DFT results

clean C54 TiSi2(001) surface, C atom (in C2H6Al; bonded to 3 H and Al, and to Ti of the surface) of reacted AlHMe2 (split into C2H6Al (on Si and Ti) and H (on Si and Ti)), 0.64 nm⁻² coverage
functional: r²SCAN on r²SCAN+rVV10 geometries
remark: the thin slab distorts; the surface is metastable, as it has a lower form; other products may be lower
ground-state partial charge on C from Bader analysis: -0.70 e
Bader charge of C with the core hole (hole charge included): -1.37 e
screening electrons gained by the adsorbate with the core hole (Bader count, which overstates charge transfer): 0.43

reactant complex of the gas-phase protolysis Ru(acac)3 + HCl → Ru(acac)2Cl + Hacac, doublet; Hacac: acetylacetone (enol), acac: acetylacetonate
functional: PBE0-D3(BJ)//ωB97X-D3(BJ)
remark: not checked against measurements
H(298 K) − ΣH(free reactants, 298 K): -37.7 kJ mol⁻¹

Ni3Si (trinickel silicide) [Pm-3m, #221], Ir impurity, chemical potentials bounded by the elemental phases or spontaneous vacancy formation, competing compounds not considered
functional: optB86b-vdW on r²SCAN geometries
remark: not checked against measurements
equilibrium Ea for interstitial diffusion from the ground-state site, Ni-rich: 4.41 eV
equilibrium Ea for interstitial diffusion from the ground-state site, Si-rich: 5.01 eV

(110)-oriented Si slab with one Si-H bond per top atom, to which 2.4 HCl per nm² is then added, recoil ejection of Cl from the surface, Cl atom 1.01 Å below the topmost atom, with 1 Cl-Si bond to the surface, recoil along the outward surface normal, 1.25 nm² cell, 0 K
functional: r²SCAN molecular dynamics
remark: this method missed its lab check on differences between elements' cohesive energies; from the kinematics of one elastic head-on hit from behind, so not a sputtering threshold
minimum He ion energy needed to transfer the threshold recoil energy: 24.9 eV
minimum Ne ion energy needed to transfer the threshold recoil energy: 9.81 eV
minimum Ar ion energy needed to transfer the threshold recoil energy: 9.11 eV
minimum Kr ion energy needed to transfer the threshold recoil energy: 10.9 eV
minimum Xe ion energy needed to transfer the threshold recoil energy: 13.5 eV
min. e-beam energy for threshold recoil: 130 keV

(0001) surface of α-quartz (SiO2) with 9.7 geminal silanol groups per nm², C atom (in C2H6In; bonded to 3 H and In; one of 2 alike) of the adsorbed product of the step O-H* + InMe3 → O-InMe2* + CH4, 0.70 nm⁻² coverage
functional: HSE06 ΔSCF on r²SCAN+rVV10 geometries
remark: its lab check passed, but had no case like this; the product may have lower forms
binding energy Eb of the carbon 1s level with respect to the vacuum level of the surface without adsorbates (calibrated to one measured line): 289.45 eV

hydroxyl-terminated monoclinic HfO2(-111) with 2.3 terminal and 2.3 bridged OH per nm², band of the antisymmetric S-O stretch of O bonded to Hf and S (one mode per cell) at the reacting site after the step OH* + MeSO3H → O3SMe* + H2O, 1.3 nm² surface cell
functional: PBEsol
remark: not checked against measurements; the product may have lower forms; rough, from few k-points
IR intensity per cell summed over both in-plane directions: 580 km/mol

diffusion of the pair of substitutional Sb and a vacancy on Si sites along the (011) twin boundary in MnP-type NiSi
functional: PBEsol
remark: not checked against measurements
E_seg relative to the same defect in bulk NiSi (negative = bound): -0.25 eV

a-InGaZnO (In:Ga:Zn = 1:2:1), O atom (bonded to 2 In, 1 Ga and 1 Zn; to 2 In and 1 Ga without the defect; 2.66 Å from the defect) at interstitial H (charge -1; as H on metal; nearest metals Zn at 1.7 Å, Ga at 1.9 Å, Zn at 2.4 Å, Ga at 2.5 Å and In at 3.4 Å)
functional: LAK on r²SCAN geometries
remark: such values missed their lab check; a learned potential made the glass; usually not the lowest form at this charge
oxygen-17 quadrupolar coupling C_Q: 4.05 MHz

a-InGaZnO (In:Ga:Zn = 1:3:2), O atom (bonded to 1 In and 3 Ga; 1.83 Å from the defect) at an O vacancy (charge +2; the missing O was bonded to 1 In and 2 Ga; nearest metals In at 2.2 Å, Ga at 2.4 Å, Ga at 2.8 Å, Ga at 2.9 Å and Zn at 3.0 Å)
functional: r²SCAN
remark: such values missed their lab check; a learned potential made the glass
oxygen-17 quadrupolar coupling C_Q: 1.63 MHz
η (EFG): 0.46

ordered Hf0.5Zr0.5O2 [Pc, #7], titanium substitutional on hafnium, total magnetic moment 1 μB for q = +1 and 0 μB for q = 0
functional: HSE06
remark: the same atoms are lower as another defect; from an extrapolated curve; such values missed their lab check
ΔE_rel at q = +1, initial geometry q = 0: 1.09 eV
HR factor, q = +1, starting at the q = 0 geometry: 30

amorphous Ga-Zn-O with Ga:Zn = 1:2, O atom (bonded to 1 Ga and 2 Zn; to 1 Ga and 3 Zn without the defect; 2.65 Å from the defect) at an O vacancy (charge 0; the missing O was bonded to 3 Ga; nearest metals Ga at 1.4 Å, Ga at 1.7 Å, Ga at 2.4 Å, Zn at 3.4 Å and Zn at 3.7 Å)
functional: r²SCAN
remark: such values missed their lab check; a learned potential made the glass; includes a lasting rearrangement of the glass
oxygen-17 quadrupolar coupling C_Q: 5.73 MHz
η (EFG): 0.35

N vacancy near the Si3N4/polar-GaN interfaces, a-Si3N4/GaN(000-1) N-face, interface 2, 2.2 Å into the a-Si3N4, site bonded to 3 Si, EF = E_VBM(GaN), N2 molecule reference
functional: r²SCAN
remark: one site in one model; a nearby site is lower; a lower state of another sort isn't counted; its rebonding leaves an atom further out short of a bond; not checked against measurements
formation energy, charge state +3: -2.18 eV